At the r2SCAN meta-GGA level, Be17Os3 (space group Im-3) shows a plasma energy of 1.81 eV, a r.m.s. Fermi speed of 2.95 ×10⁵ m/s and an electrical resistivity times electron MFP of 46.1 ×10⁻¹⁶ Ω m².
According to r2SCAN meta-GGA, AgIn4Pt (space group P4/mmm) has a plasma energy of 7.10 eV, a r.m.s. Fermi speed of 11.5 ×10⁵ m/s, an electrical resistivity times electron MFP of 11.6 ×10⁻¹⁶ Ω m², a smallest principal plasma frequency of 6.83 eV, an ω_p,max of 7.23 eV and an electrical resistivity times electron mean free path (ρ·λ) for transport along the best axis of 11.3 ×10⁻¹⁶ Ω m².